At the PBEsol level, AlB2-type CrB2 (-1% uniaxial strain along [0001]) shows a net magnetization of 0.00 μB/atom.